Calculated properties

r²SCAN-D4//ωB97X-D3(BJ) predicts that the gas-phase dissociative ionization e⁻ + SiH2(NMe3) → SiH2 + NMe3⁺ + 2 e⁻ (remark: not checked against measurements) has a thermochemical threshold at 0 K of 8.95 eV.
B2GP-PLYP-D3(BJ)//ωB97X-D3(BJ) gives the gas-phase dissociative ionization e⁻ + Mo(allyl)(CO) → Mo(CO)⁺ + allyl + 2 e⁻ (remark: not checked against measurements; a ground state's spin is unsure; spin-contaminated) a thermochemical threshold at 0 K of 9.58 eV.
B2GP-PLYP-D3(BJ)//ωB97X-D3(BJ) predicts that the dissociative ionization channel e⁻ + Ti(SiH₃)₄ → Ti(SiH₃)₃⁺ + SiH₃ + 2e⁻ (gas phase, rearranged cation) (remark: not checked against measurements) has a thermochemical threshold at 0 K of 7.56 eV.
r²SCAN-D4//ωB97X-D3(BJ) gives the gas-phase ion-pair formation e⁻ + InH2(iPr) → InH(iPr)⁺ + H⁻ + e⁻ (remark: not checked against measurements) a thermochemical threshold at 0 K of 8.28 eV.
r²SCAN-D4//ωB97X-D3(BJ) gives dissociative electron attachment to gas-phase InHF yielding F⁻ and InH (remark: not checked against measurements) a thermochemical threshold at 0 K of 0.53 eV.
ωB97M-V//ωB97X-D3(BJ) gives the gas-phase dissociative electron attachment e⁻ + (CF3)2CHOH → CF3CHOH⁻ (rearranged) + CF3 (parent molecule: hexafluoroisopropanol) (remark: not checked against measurements) a thermochemical threshold at 0 K of 1.51 eV.
ωB97M-V//ωB97X-D3(BJ) gives the gas-phase dissociative electron attachment e⁻ + NEt3 → CH3CH2N(CH2CH2)CH2CH3⁻ + H (parent molecule: triethylamine) (remark: not checked against measurements) a thermochemical threshold at 0 K of 3.97 eV.
CCSD(T)//ωB97X-D3(BJ) predicts that the polar dissociation of an isolated WOBr₄ molecule to WBr₄⁺ and O⁻ by electron impact (remark: not checked against measurements; some of this molecule's thresholds have a large triples correction) has a thermochemical threshold at 0 K of 12.39 eV.
ωB97M-V//ωB97X-D3(BJ) gives the gas-phase dissociative ionization e⁻ + CoFCl → CoCl⁺ + F + 2 e⁻ (remark: not checked against measurements) a thermochemical threshold at 0 K of 13.71 eV.
r²SCAN-D4//ωB97X-D3(BJ) predicts that the gas-phase dissociative electron attachment e⁻ + BH2(OSiMe3) → BH2⁻ + OSiMe3 (remark: not checked against measurements; a ground state's spin is unsure) has a thermochemical threshold at 0 K of 5.75 eV.
PBE0-D3(BJ)//ωB97X-D3(BJ) gives the gas-phase dissociative ionization e⁻ + Fe(C4H6)(CO) → Fe(CO) + 1,3-C4H6⁺ + 2 e⁻ (ligand: butadiene) (remark: not checked against measurements; a ground state's spin is unsure) a thermochemical threshold at 0 K of 10.95 eV.
r²SCAN-D4//ωB97X-D3(BJ) predicts that the gas-phase dissociative ionization e⁻ + ZnEt(SiMe3) → Zn(SiMe3) + C2H5⁺ + 2 e⁻ (remark: not checked against measurements) has a thermochemical threshold at 0 K of 10.75 eV.
r²SCAN-D4//ωB97X-D3(BJ) gives the gas-phase ion-pair formation e⁻ + Ta(tBu)Cl4 → Ta(tBu)Cl3⁺ (rearranged) + Cl⁻ + e⁻ (remark: not checked against measurements) a thermochemical threshold at 0 K of 6.56 eV.
PBE0-D3(BJ)//ωB97X-D3(BJ) predicts that the gas-phase dissociative ionization e⁻ + SiCl3(OMe) → SiCl2(OMe) + Cl⁺ + 2 e⁻ (remark: not checked against measurements) has a thermochemical threshold at 0 K of 17.67 eV.
PBE0-D3(BJ)//ωB97X-D3(BJ) predicts that the gas-phase DEA reaction PtF₂ + e⁻ → PtF⁻ + F (remark: not checked against measurements) has a thermochemical threshold at 0 K of 2.29 eV.
PBE0-D3(BJ)//ωB97X-D3(BJ) gives the polar dissociation of an isolated TeOF₂ molecule to TeOF⁺ and F⁻ by electron impact (remark: not checked against measurements) a thermochemical threshold at 0 K of 10.26 eV.